Simulation summary

According to r²SCAN+rVV10//rev-vdW-DF2, the O-precovered Ir(211) slab (5.5 O atoms/nm²) with adsorbed Ir(acac)3 (1.82 nm² cell, acac: acetylacetonate) (remark: the same calculation in rev-vdW-DF2 missed its lab check on clean surfaces; the layer rearranges into a higher form than its reference, and a lower one may exist; the search may have missed a lower arrangement of the layer) has an adsorption energy (negative if bound) of -2.83 eV and a change in adsorption energy from the clean surface (positive if weaker) of 1.16 eV.

At the rev-vdW-DF2//r²SCAN+rVV10 level, the reaction Si4H10(g) → Si2H5* + Si2H5* (dissociative adsorption; the two halves go to facing atoms of two dimer rows) at whichever two nearby dimer atoms give the lowest path (bare Ge and bare Ge) on clean Ge(001) 2×1 (surface cell area 2.56 nm²) (remark: r2SCAN+rVV10 missed its lab check on barriers; a lower path may exist) shows an activation barrier (from the adsorbed state) of 0.90 eV, a transition-state energy (relative to the separated reactants) of 0.16 eV, a reverse barrier of 1.63 eV and an overall barrier (largest rise from any state to a later one) of 0.90 eV.

According to PBEsol, W substituting for Al at the coincidence interface of Al3Sc(111) with Ru(0001) (one solute atom per 0.87 nm², matched at 3:13 surface cells, rotated by 16.1°, Ru strained by 2.7% and 2.7%) (remark: not checked against measurements; an idealized interface, with no sites tried inside the Ru) has a segregation energy from a substitutional site in bulk Al3Sc (negative if bound) (most stable site) of -0.16 eV.

According to LAK ΔSCF on r²SCAN geometries, a Zn atom (neighbours O at 1.94, 2.02, 2.05 and 2.23 Å; H at 1.66 Å; nearest metal In at 2.90 Å; 1.66 Å from the defect) at an O vacancy holding two H (charge 0; as two H on metals; the missing O was bonded to 2 In and 1 Zn; nearest metals Zn at 1.8 Å, In at 1.9 Å, In at 2.4 Å, In at 3.1 Å and Zn at 3.6 Å) in indium zinc oxide (amorphous, 1 In per 2 Zn) (remark: not checked against measurements; a learned potential made the glass) has a core-level Zn 2p binding-energy shift (relative to its element's mean in the defect-free film) of 0.04 eV.

At the rev-vdW-DF2 level, the band of the Si-N stretch of NH2 bonded to Si (one mode per cell) at the reacting site after the step N-H* + SiMe2(NMe2)2 → N-SiMe(NMe2)2* + CH4 on β-Si3N4(0001) with 6.0 NH2 and 6.0 NH per nm² (1.5 nm² cell) (remark: such values missed their lab check in r2SCAN+rVV10; the product may have lower forms) shows a harmonic wavenumber of 824 cm-1.

According to HSE06, the phosphorus–phosphorus complex (P_Si–P_Si) in zircon-type hafnium silicate (lowest-energy structure taken separately for each charge) (remark: not checked against measurements) has a relaxation volume (charge 0) of 2.8 Å³, a slope of the formation energy with tensile biaxial strain in the (001) plane (charge 0) of -20 meV/%, a slope of the formation energy with tensile strain under uniaxial stress along [100] (charge 0, minimum over orientations) of -11 meV/% and a slope of the formation energy with tensile strain under uniaxial stress along [100] (charge 0, maximum over orientations) of -9 meV/%.

According to HSE06 ΔSCF on r²SCAN+rVV10 geometries, a surface Hf atom (bonded to 6 O and H; 1.4 Å below the adsorbate-free surface's top heavy atom) beside intact adsorbed SiH3(NiPr2) on HfO2(-111) (monoclinic, clean surface) (coverage 0.76 × 10¹⁴ cm⁻²) (remark: its lab check passed, but had no case like this; at best metastable, as a reacted form is lower; less sure for a transition metal in a compound) has a core-level Hf 4f7/2 binding-energy shift (relative to the substrate's own line) of 0.01 eV.

At the HSE06 on r²SCAN+rVV10 geometries level, polar orthorhombic (Pca21) ZrO2 with Ce on 12.5% of the cation sites (clamped to the polar phase's (111) plane at -2% biaxial strain, in its own lowest orientation, one quasi-random Zr28Ce4O64 cell) (remark: not checked against measurements) shows an energy relative to the polar Pca21 film of -0.4 meV per formula unit.

At the optB88-vdW//rev-vdW-DF2 level, the reaction MoOCl3* → MoCl3* + O* on Si-terminated Mo5Si3(110) (remark: the same calculation in rev-vdW-DF2 missed its lab check; a bond is so stretched that an adsorbate may be little more than its pieces; the barrier may be far too high, as the path may not begin at the reactant's lowest pose) shows an activation barrier from the adsorbed reactant of 0.71 eV.

At the r²SCAN+rVV10 level, a C atom (bonded to H and 2 C, and to 2 Co of the surface; one of 2 alike) of intact adsorbed RuCp2 on bare Co(0001) (coverage 1.19 per nm²) (remark: partly dissociated, with a bond stretched by over 18%; at best metastable, as a reacted form is lower) shows a bond length C-H of 1.09 Å, a shortest bond length C-C of 1.46 Å, a longest bond length C-C of 1.53 Å, a shortest bond length C-Co (to the surface) of 2.06 Å, a longest bond length C-Co (to the surface) of 2.33 Å and a height above the adsorbate-free surface's top heavy atom of 1.9 Å.

According to PBE0-D3(BJ)//ωB97X-D3(BJ), the gas-phase protolysis Ti(N(CH3)2)4 + H2O2 → Ti(N(CH3)2)3(OOH) + HN(CH3)2 (remark: the same calculation in ωB97M-V missed its lab check on transition metals' reaction enthalpies) has a reaction enthalpy at 298 K of -65.6 kJ/mol.

At the HSE06 ΔSCF on r²SCAN geometries level, an O atom (neighbours In at 2.01 Å (which has 5 O), In at 2.05 Å (5 O), In at 2.09 Å (5 O); 2.54 Å from the defect) at an O vacancy with one H 2.9 Å away (charge -1; as H on metal; the missing O was bonded to 2 In, 1 Ga and 1 Zn; the metals nearest to the vacant site are In at 1.4 Å, Ga at 1.7 Å, In at 2.5 Å, Zn at 2.5 Å and In at 3.6 Å) in non-crystalline In–Ga–Zn oxide with [In]:[Ga]:[Zn] = 3:1:1 (remark: not checked against measurements; a learned potential made the glass; metals trap two of the electrons, and in HSE06 such forms are almost never as stable as charge +1; without the cell's charged background, about 0.2 eV higher per unit of positive charge) shows a core-level O 1s binding-energy shift (relative to its element's mean in the defect-free film) of -0.63 eV.

At the r²SCAN+rVV10 level, the etch step (*Ge)(*Si)(*SiH)GeF + HF(g) → (*Si)(*SiH)GeF2 + *GeH (HF breaking the Ge-Ge back bond) on H/Si0.5Ge0.5(100)-(2×1) at a coverage of one H on each dimer atom (reacting Ge (pre-reaction bonds Ge–F 1.77, Ge–Si 2.40/2.47, Ge–Ge 2.44 Å), 2.44 Å bond broken, 1.22 nm² slab cell) (remark: not checked against measurements; one random arrangement of the alloy) shows an adsorption energy before reaction (negative if bound) of -0.56 eV and a reaction energy (from the separated reactants to the product) of 0.09 eV.

At the r²SCAN+rVV10 level, a loss peak (mostly the O-H stretch of OH bonded to Si) in the infrared difference spectrum (after less before, reacting groups only, field normal to the surface, 20 cm-1 line width) of the step O-H* + HfCl4 → O-HfCl3* + HCl on Si(111), with one OH on each top Si atom (1.2 nm² cell) (remark: not checked against measurements; an idealized termination; the product may have lower forms) shows an infrared intensity lost (per cell, as that of one line of the same height) of 90 km/mol.

According to HSE06+D3(BJ), a V_O–N pair near the amorphous Al2O3/1L WSe2 heterointerface (z = 1.7 Å into amorphous Al2O3, with z = 0 at interface 1) (remark: one site in one model; not checked against measurements) has a passivation reaction energy (negative if exothermic) exchanging atoms with N2 molecules (Fermi level at mid-gap of monolayer WSe2) of -0.98 eV and a passivation reaction energy (negative if exothermic) from NH3, releasing 3/2 H2 (Fermi level at mid-gap of monolayer WSe2) of 0.13 eV.

At the r2SCAN level, an O atom (bonded to 3 In and 1 Zn at 2.01 to 2.29 Å) in non-crystalline In–Ga–Zn oxide with [In]:[Ga]:[Zn] = 5:1:3 (defect-free, melt-quenched sample 5) (remark: such values missed their lab check; a learned potential made the glass) shows a quadrupole coupling C_Q of ¹⁷O of 2.03 MHz and a field-gradient asymmetry η of 0.46.

According to r²SCAN on r²SCAN+rVV10 geometries, a C atom (bonded to O and Co; one of 2 alike) of intact adsorbed CoCp(CO)2 on clean Al(111) surface (coverage 0.91 × 10¹⁴ cm⁻²) (remark: partly dissociated, with a bond stretched by over 18%) has a Bader charge of C (ground state) of 0.88 e, a Bader charge of C (with the core hole, counting its charge) of 0.22 e and an adsorbate's gain of Bader electrons with the core hole (which overstates the charge transfer) of 0.85.

According to DLPNO-CCSD(T)/CBS//B3LYP-D4 plus ωB97M-V/SMD solvation, the aqueous cleavage of the Si-N bond of Si(NH2)3-NH2 (a cluster model of silicon nitride) by water (no further explicit waters, etchant at 1 mol/L, an alternative to the lowest path found, associative path) (remark: this method missed its lab check; ωB97M-V's Si-N barriers are far below those from measured etch rates) has a Gibbs energy barrier at 25 °C (largest rise from the reactants or any minimum reached first) of 103.7 kJ/mol.

According to r²SCAN+rVV10, the band of the skeletal bend at CH bonded to two C and Ru (mixed with the antisymmetric Ru-C stretch of CH bonded to two C and Ru; the lower in wavenumber of 2 such; one mode per cell) at the reacting site before the step O-Ru(EtCp)* + N2H4 → O-Ru(NHNH2)* + EtCpH (earlier: Ru(EtCp)(dmpd) binds at O-H and loses dmpd as Hdmpd; dmpd = 2,4-dimethylpentadienyl) on α-cristobalite SiO2(101) slab bearing 4.9 single silanols (≡Si-OH) per square nanometer of surface (1.6 nm² supercell) (remark: such values missed their lab check in r2SCAN+rVV10) has a harmonic wavenumber of 578 cm-1 and a harmonic wavenumber with D in place of H of 516 cm-1.

At the r²SCAN+rVV10 with HSE06 band edges level, lead incorporated on the antimony sublattice (Pb_Sb) in tellurantimony (antimony(III) telluride) (atoms exchanged with reservoirs of the pure elements) (remark: an unsure finite-size correction; not checked against measurements) shows a formation energy with Fermi level in mid gap of -0.74 eV and a most stable charge with Fermi level in mid gap of -1 e.

According to r2SCAN, interstitial Rh in wurtzite GaN (P63mc) (charge +3, atom: Ga with 4 N at 1.81 to 2.07 Å and 1 Rh at 2.32 Å, 2.3 Å from the defect) has a Bader charge of Ga (ground state) of 1.59 e and a change in the Bader charge of Ga (from the perfect crystal) of -0.02 e.

At the PBE0-D3(BJ)//ωB97X-D3(BJ) level, the vapor-phase oxidative addition (OA) step Pt(CH3)2(CO) + N2H4 → Pt(CH3)2(NH2)2(CO) (remark: the same calculation in ωB97M-V missed its lab check on activation energies; spin-contaminated) shows an activation enthalpy at 298 K (from separated reactants, singlet path) of 133.2 kJ/mol.

At the r²SCAN+rVV10 level, an isolated Sb adatom on the bare InAs(110) surface (remark: this method missed its lab check on barriers) shows a hopping diffusion barrier in the second easiest direction of 1.067 eV.

According to r²SCAN+rVV10 on rescaled PBEsol geometries, the Pd impurity on the (100) surface of Cu (copper) (Fm-3m) (Pd line density of one atom per 7.6 Å of ledge, unreconstructed vicinal (9 -1 1) face with ledges along [011] and terraces 11.4 Å across) (remark: this method missed its lab check) has a binding energy to the step (from its best terrace site to its best step site, positive if it gathers at steps) of 0.07 eV, a change in the step energy per length (on moving the Pd from the terrace to the step) of -9 meV/Å, a log10 of the ratio of its best step site's occupancy to its best terrace site's (dilute Boltzmann estimate at 25 °C) of 1.1, a log10 of the ratio of its best step site's occupancy to its best terrace site's (dilute Boltzmann estimate at 200 °C) of 0.7 and a log10 of the ratio of its best step site's occupancy to its best terrace site's (dilute Boltzmann estimate at 400 °C) of 0.5.